PET-OMat-S (machine-learned potential) gives the (001) surface of Ti2HfCN2 in Immm (13.9 Å film) a surface formation energy of 2.5 J/m^2.
r2SCAN meta-GGA gives a neutral vanadium vacancy defect (Va(V)) in sulvanite-type Cu3Se4V (32-atom simulation cell, with respect to the elemental phases) an E_form of 5.2 eV.
WC predicts that yttrium substituting for magnesium (Y(Mg)) in trigonal MgO3Zn2 in P3m1, No. 156 (in-plane biaxial strain of +0.75%, (0001) orientation (pseudocubic {111}), 1-in-4 substitution) (remark: doubtful: it includes the strain energy of another functional's geometry) has a substitution energy of -0.7 eV.
DFT (PBEsol) gives the (001) FeSi-type CrSi surface (film thickness 11.4 Å) (remark: doubtful) a vacuum work function of 4.5 eV. Measurements on CrSi (P213) find a work function of 3.47 eV (298 K).
HSE06@PBE predicts that HfZr3O8 in Pmm2 has a calculated largest energy gap near the Fermi level of 6.167 eV and a calculated gap between the highest occupied and lowest unoccupied levels of 6.167 eV.
MACE-MPA-0 (machine-learned potential) gives the (110) surface of ScInN2 in P4/mmm (11.5 Å film) a surface formation energy of 1.0 J/m^2.
r2SCAN meta-GGA gives the (100) tetragonal NbO4V surface in I-4m2, No. 119 (film thickness 5.8 Å) (remark: doubtful) a density of states within about 0.2 eV of the Fermi energy of 0.150 states/eV per atom and a spin polarisation in the vicinity of the Fermi level of 39.19 %.
DFT (PBEsol) gives orthorhombic Al3CoNi2 in Cmmm, No. 65 a volume of 12 Å3/atom.
HSE06@PBE gives a neutral oxygen vacancy defect (v(O)) (10-fold site) in tetragonal ordered Hf0.5Zr0.5O2 in P-4m2, No. 115 (48-atom simulation cell, +2.4% equibiaxial strain parallel to (001)) a calculated largest energy gap near the Fermi level of 3.446 eV and a calculated gap between the highest occupied and lowest unoccupied levels of 1.975 eV.
r2SCAN meta-GGA predicts that GdTh2Fe9 in R3m (remark: doubtful: it includes the strain energy of another functional's geometry) has a formation energy from the elements of 0.1 eV per atom.
SevenNet-0+D3(BJ) (machine-learned potential) predicts that Hf2Ti2N4BrCl3 in Pm has a Hill-averaged shear modulus GH of 24.13 GPa, a Hill-averaged Young's modulus of 59.83 GPa, a max. Γ phonon freq. (computed cell) of 703.4 cm⁻¹, a HfTiN2Cl2–HfTiN2Br2 mixing energy (P21/m endmembers as reference) of 6.098 meV/atom and a Poisson's ratio from the Hill-averaged bulk and shear moduli of 0.240.
DFT (PBEsol) predicts that the (110) surface of AlN in F-43m (7.7 Å film) has an ionization energy of 5.5 eV. When AlN (P63mc) is measured, the ionisation energy is 9.5 eV (air-exposed epitaxial film, unchanged after sputter and anneal, synchrotron ARUPS).